DFT results

Task: estimate the r2SCAN+U result for monoclinic MnPa$_2$O$_6$ [C2/c, No. 15].
Answer: density 8.95 g/cm³

In experiments on SrO (Fm-3m), the band gap is 5.8 eV.
Q: What does r2SCAN+rVV10 give for B1 SrO?
A: The calculated band gap is 3.75 eV.

Q: What does r2SCAN meta-GGA give for monoclinic MnSe [Cc, No. 9]?
A: The net moment is 0.83 μB per atom.

Task: estimate the r2SCAN meta-GGA result for orthorhombic Cs$_2$LiLaAs$_2$ [Ibam, No. 72].
Answer: volume 36.5 Å³ per atom